DFT results

With DFT (r2SCAN), we obtain for the 119Sn Mössbauer resonance in La2Pd3AuSn4 (space group P-4m2, #115) an average isomer shift relative to CaSnO3 or SnO2 of 1.74 mm/s.
Calculations on the 119Sn Mössbauer resonance in BiSn4Te2Se (space group P2/m, #10) with r2SCAN+rVV10 yield an average isomer shift relative to CaSnO3 or SnO2 of 3.22 mm/s.
Calculations on the 119Sn Mössbauer resonance in Ba4Sn5Ge2 (space group P2/m, #10) with DFT (r2SCAN) yield an average isomer shift relative to CaSnO3 or SnO2 of 2.32 mm/s.
With r2SCAN+rVV10, we obtain for the 119Sn Mössbauer resonance in Ca5Sn3S11 (space group P-1, #2) an average isomer shift relative to CaSnO3 or SnO2 of 1.33 mm/s.